Computed values

Formula & Space group & Theory & Result \\
\hline
SrCu₂(BO₃)₂ & I4/mcm & HSE06 & computed least direct gap 3.99 eV \\
Ba₂Ni₃Fe₈Sb₂O₂₂ & C2/m & r2SCAN+U & computed least direct gap 1.18 eV; computed band gap with spin-orbit coupling 0.77 eV \\
GaTiSbO₆ & P4₂nm & HSE06 & computed least direct gap 3.43 eV; computed band gap with spin-orbit coupling 3.43 eV; computed least direct gap with spin-orbit coupling 3.43 eV \\
K₂TiS₃ & C2/c & HSE06 & computed least direct gap 2.12 eV; computed band gap with spin-orbit coupling 2.12 eV \\